DFT results

Formula  Case  Method  Remark  Incorporation energy (negative if favourable) [eV]
clean silicon (001) surface with a 2×1 reconstruction  reaction N (adatom) + Si (top layer) → N (top layer) + Si (adatom) (incorporation of an adatom), 2.36 nm² cell  HSE06-D3(BJ)//r²SCAN+rVV10  not checked against measurements; its electronic state is in doubt  -0.34
clean silicon (001) 2×1 surface under an equibiaxial in-plane strain of +3.0%  reaction As (adatom) + Si (top layer) → As (top layer) + Si (adatom) (incorporation of an adatom), 2.51 nm² cell  rev-vdW-DF2//r²SCAN+rVV10  not checked against measurements; a bare dimer is flat rather than buckled in some state; on this stretched face a flat dimer may be lower  -0.26
clean InP (110) facet  reaction Si (adatom) + In (top layer) → Si (top layer) + In (adatom) (incorporation of an adatom), 1.47 nm² cell  HSE06-D3(BJ)//r²SCAN+rVV10  not checked against measurements  -1.22
clean Si(001)-2×1 terminated by a monolayer of Ge  reaction As (adatom) + Ge (top layer) → As (top layer) + Ge (adatom) (incorporation of an adatom), 2.36 nm² cell  HSE06-D3(BJ)//r²SCAN+rVV10  not checked against measurements  -0.52
clean GaN (11-20) facet  reaction Be (adatom) + Ga (top layer) → Be (top layer) + Ga (adatom) (incorporation of an adatom), 1.14 nm² cell  ωB97M-V//r²SCAN+rVV10  not checked against measurements  -1.93
clean silicon (001) 2×1 surface under an equibiaxial in-plane strain of +1.5%  reaction Al (adatom) + Si (top layer) → Al (top layer) + Si (adatom) (incorporation of an adatom), 2.44 nm² cell  RPBE//r²SCAN+rVV10  not checked against measurements; includes a change in the dimers' buckling and spins  0.14
clean GaN (10-10) facet  reaction Si (adatom) + Ga (top layer) → Si (top layer) + Ga (adatom) (incorporation of an adatom), 1.32 nm² cell  rev-vdW-DF2//r²SCAN+rVV10  not checked against measurements  -1.67
clean silicon (001) 2×1 surface under an equibiaxial in-plane strain of +1.5%  reaction Ga (adatom) + Si (top layer) → Ga (top layer) + Si (adatom) (incorporation of an adatom), 2.44 nm² cell  r²SCAN+rVV10  not checked against measurements  -0.01